First-principles data

At the r²SCAN level, Y3ZrCu4 (space group P4/mmm, no. 123) shows an Y 4d orbital occupancy per atom of 2.3, a band center ε_4d − E_F of occupied Y states of -2.01 eV, a Zr 4d orbital occupancy per atom of 3.2, a band center ε_4d − E_F of occupied Zr states of -2.06 eV, a Cu 3d orbital occupancy per atom of 9.7 and a band center ε_3d − E_F of occupied Cu states of -3.26 eV.

At the r²SCAN level, LiTmNiSn (space group F-43m) shows a Sn 5p orbital occupancy per atom of 3.4 and a normalized first moment of the occupied Sn 5p projected density of states about the VBM of -2.81 eV.

At the r²SCAN level, Zr3Ag (space group Imm2, no. 44) shows a Zr 4d orbital occupancy per atom of 3.1, a band center ε_4d − E_F of occupied Zr states of -1.36 eV, an Ag 4d orbital occupancy per atom of 9.7 and a band center ε_4d − E_F of occupied Ag states of -5.36 eV.

At the r²SCAN level, CaY2S4 (space group Pnma, no. 62) shows an Y 4d orbital occupancy per atom of 1.7, a S 3p orbital occupancy per atom of 4.9 and a normalized first moment of the occupied S 3p projected density of states about the VBM of -1.88 eV.